InAlPAs (Pmn21), (100) surface, 6.1 Å film by GGA-PBEsol -> computed minimum direct energy gap 0.624 eV
Ag4Se4Si (010) (Cm), 8.8 Å thick film by HSE -> computed minimum direct energy gap 1.121 eV
BrI2Na3 (Immm) by HSE -> computed minimum direct energy gap 4.592 eV
CdK4MgSn2 (11-20) (P-6m2), 10.4 Å thick film by r²SCAN -> computed minimum direct energy gap 0.319 eV
F2O3Sr4 (010) (C2/m), 7.2 Å thick film by HSE -> computed minimum direct energy gap 3.011 eV
O2RbSc, (110)-oriented slab, ≈10-Å-thick layer with the outermost Rb substituted by K, indices in the ordered crystal's lattice basis by HISS -> computed minimum direct energy gap 4.708 eV
Ba2InO3F (P4/nmm) by sX-LDA -> computed minimum direct energy gap 4.089 eV
Mg2SSe (010) (Pmmn), 5.3 Å thick film by SCAN -> computed minimum direct energy gap 3.186 eV
PbSe2Sn2Te (11-20) (P3m1), 8.6 Å thick film by HISS+SOC -> computed minimum direct energy gap 1.445 eV
KZrSe2F (P21/m), (010) surface, 7.7 Å film by HISS -> computed minimum direct energy gap 3.276 eV
BiLiSr (100) (P4/nmm), 7.2 Å thick film by MVS -> computed minimum direct energy gap 1.521 eV
Pb5STe4 (11-20) (R-3m), 4.5 Å thick film by HSE -> computed minimum direct energy gap 1.777 eV
Al4As3GaP2 (I-4m2) by HSE -> computed minimum direct energy gap 2.245 eV
Br5ClCs2Ti (I4mm) by LDA -> computed minimum direct energy gap 1.515 eV
Al4InP5 (100) (I-4), 17.5 Å thick film by r²SCAN+D3(BJ)-ATM -> computed minimum direct energy gap 1.127 eV
CuScSe2 (001) (C2/m), 11.7 Å thick film by HSE -> computed minimum direct energy gap 1.769 eV